When Cr₂O₄Si in Fddd, No. 70 is calculated with spin-polarised G0W0@r2SCAN, the energy of the lowest unoccupied d state above the CBM (G0W0 from r2SCAN) is 0.00 eV.
We ran spin-polarised G0W0@r2SCAN on Li2CrVO4 in P2/m (start: r²SCAN) and found that its energy of the lowest unoccupied d state above the CBM (G0W0 from r2SCAN) is 0.00 eV.
When infinite-layer FeO₂Sr (start: r²SCAN) is calculated with spin-polarised G0W0@r2SCAN, the energy of the lowest unoccupied d state above the CBM (G0W0 from r2SCAN) is 1.66 eV.
When Fe₄MnO₈Zn in F4̄3m, No. 216 is calculated with spin-polarised G0W0@r2SCAN, the energy of the lowest unoccupied d state above the CBM (G0W0 from r2SCAN) is 0.00 eV.
When cubic F₃Fe in Pm3̄m, No. 221 is calculated with spin-polarised G0W0@r2SCAN, the energy of the lowest unoccupied d state above the CBM (G0W0 from r2SCAN) is 0.00 eV.
When BaMnO₆Te₂ in R3̄, No. 148 (start: r²SCAN) is calculated with spin-polarised G0W0@r2SCAN, the energy of the lowest unoccupied d state above the CBM (G0W0 from r2SCAN) is 1.50 eV.
When ilmenite-type CoMnO₃ (start: r²SCAN) is calculated with spin-polarised G0W0@r2SCAN, the energy of the lowest unoccupied d state above the CBM (G0W0 from r2SCAN) is 0.00 eV.
When KNiO₂ in C2/m, No. 12 (start: r²SCAN) is calculated with spin-polarised G0W0@r2SCAN, the energy of the lowest unoccupied d state above the CBM (G0W0 from r2SCAN) is 0.00 eV.
We ran spin-polarised G0W0@r2SCAN on spinel Cr₂MnO₄ and found that its energy of the lowest unoccupied d state above the CBM (G0W0 from r2SCAN) is 0.00 eV.
When ilmenite-type MnNiO₃ in R3̄, No. 148 (start: r²SCAN) is calculated with spin-polarised G0W0@r2SCAN, the energy of the lowest unoccupied d state above the CBM (G0W0 from r2SCAN) is 0.00 eV.
We ran spin-polarised G0W0@r2SCAN on CrO₆ScV₂ in R3, No. 146 (start: r²SCAN) and found that its energy of the lowest unoccupied d state above the CBM (G0W0 from r2SCAN) is 0.00 eV.
When Cu₂O₃ in R3̄c, No. 167 (start: r²SCAN) is calculated with spin-polarised G0W0@r2SCAN, the energy of the lowest unoccupied d state above the CBM (G0W0 from r2SCAN) is 0.00 eV.
We ran spin-polarised G0W0@r2SCAN on GaCrV2O6 in R3 (start: r²SCAN) and found that its energy of the lowest unoccupied d state above the CBM (G0W0 from r2SCAN) is 0.00 eV.
We ran spin-polarised G0W0@r2SCAN on CrO₄Ta in Cmmm, No. 65 (start: r²SCAN) and found that its energy of the lowest unoccupied d state above the CBM (G0W0 from r2SCAN) is 0.00 eV.
When rock-salt MnO (start: r²SCAN) is calculated with spin-polarised G0W0@r2SCAN, the energy of the lowest unoccupied d state above the CBM (G0W0 from r2SCAN) is 1.79 eV.
We ran spin-polarised G0W0@r2SCAN on Ba₂MnO₆Te in Fm3̄m, No. 225 and found that its energy of the lowest unoccupied d state above the CBM (G0W0 from r2SCAN) is 3.13 eV.
When perovskite F₃KV (start: r²SCAN) is calculated with spin-polarised G0W0@r2SCAN, the energy of the lowest unoccupied d state above the CBM (G0W0 from r2SCAN) is 2.03 eV.